{"compound": "Ta₅Pd(110) slab", "space_group": "P4/mmm, tetragonal", "system": "4.6 Å thick", "method": "HISS", "remark": "doubtful: it includes the strain energy of another functional's geometry", "surface energy [J/m²]": 2.71}
{"compound": "In4GaAs2Sb3", "space_group": "I-4m2", "system": "(100) surface, 8.9 Å film", "method": "PBEsol", "surface energy [J/m²]": 0.45}
{"compound": "Y₄N₂STe₂(010) slab", "space_group": "C2/m, monoclinic", "system": "7.9 Å thick", "method": "HSE06", "surface energy [J/m²]": 0.96}
{"compound": "MnPdP(100) slab", "space_group": "P4/nmm, tetragonal", "system": "7.3 Å thick", "method": "r2SCAN", "surface energy [J/m²]": 1.13}
{"compound": "Sc₄RuCo(100) slab", "space_group": "I422, tetragonal", "system": "9.4 Å thick", "method": "N12", "remark": "doubtful: it includes the strain energy of another functional's geometry", "surface energy [J/m²]": 1.40}
{"compound": "AgInSeTe(010) slab", "space_group": "Cc, monoclinic", "system": "4.4 Å thick", "method": "r2SCAN", "surface energy [J/m²]": 0.26}
{"compound": "Cd4SnSe5", "space_group": "I4/mmm", "system": "(100) surface, 4.0 Å film", "method": "r2SCAN+rVV10", "surface energy [J/m²]": 0.46}
{"compound": "SrVZnF₆(11-20) slab", "space_group": "P312, trigonal", "system": "5.4 Å thick", "method": "HSE06", "surface energy [J/m²]": 0.55}
{"compound": "RhCoCu₂Al₆(11-20) slab", "space_group": "P3m1, trigonal", "system": "8.1 Å thick", "method": "PBEsol", "surface energy [J/m²]": 1.66}
{"compound": "V₃Cr₅(110) slab", "space_group": "P4/mmm, tetragonal", "system": "10.1 Å thick", "method": "r2SCAN", "surface energy [J/m²]": 3.32}
{"compound": "Pt₃AgCu₈(001) slab", "space_group": "C2/m, monoclinic", "system": "6.4 Å thick", "method": "r2SCAN+rVV10", "remark": "doubtful: the cells may differ in a second way, such as a distortion that only some of them made, so their differences needn't come from the stated change", "surface energy [J/m²]": 1.98}
{"compound": "MgNi₃(10-10) slab", "space_group": "P6₃/mmc, hexagonal", "system": "8.9 Å thick", "method": "HSE06", "remark": "doubtful: it includes the strain energy of another functional's geometry", "surface energy [J/m²]": 1.14}